Calculations on LaTlI in P-3m1, No. 164 with DFT (LDA) yield a bulk modulus of 27 GPa.
With MEAM (force field), we obtain for the (100) surface of TiPt3 in I4/mmm, No. 139 (9.7 Å film) a specific surface energy of 2.83 J/m².
With r2SCAN+D3(BJ), we obtain for neutral v_Cs (13-fold site) in Cs3Na3As2 in R-3m, No. 166 (32-atom cell, from the pure elements) an E_f of 1.70 eV.
Calculations on Ba2PbF6 in Immm, No. 71 with hybrid DFT (HSE06) yield a computed bandgap energy of 6.34 eV.
With DFT (r2SCAN), we obtain for the (10-10) surface of ZrCoZn in P-62m (11.7 Å film) a WF of 3.65 eV.
Calculations on Ni3CN in Cmcm, No. 63 with BEEF-vdW yield an average volume per atom of 8.9 Å^3/atom.
With DFT-PBEsol, we obtain for Bi_Si (site 1 of 2) in MgRh2Zn3Si2 in P3m1, No. 156 (1 in 8) a density of states N(E) averaged over approximately E_F ± 0.4 eV of 0.208 states/eV per atom.
Calculations on the (010) surface of MnFe4 in Fmmm, No. 69 (7.8 Å film) with MEAM (force field) yield a specific surface energy of 2.18 J/m².
With vdW-DF3-opt1, we obtain for the (110) surface of Cd2SeTe in Pmc21, No. 26 (11.5 Å film) (remark: doubtful: it includes the strain energy of another functional's geometry) a specific surface energy of 0.34 J/m².
With TM, we obtain for GaAl2B2P5 in Imm2, No. 44 (remark: doubtful) an effective mass of electrons of 0.36 m_0.
With hybrid DFT (HSE06), we obtain for LiAg3Cl4 in I-42m, No. 121 an effective mass of electrons of 0.40 m_0.
Calculations on NiPtAl2O8 in Pmmm, No. 47 with BEEF-vdW yield a computed bandgap energy of 0.00 eV.